First-principles data

[transition-state theory on rev-vdW-DF2//r2SCAN+rVV10] SiOCH model surface of methylated a-SiO2 (2.8 Si-CH3/nm², 1.4 OH/nm²), dicobalt hexacarbonyl tert-butylacetylene adsorbed, 1.45 nm² cell (remark: not checked against measurements; one patch of a glass that a learned potential made; the slab may have a lower form): log10 of the rate constant of molecular desorption in s⁻¹ (150 °C) = 12.0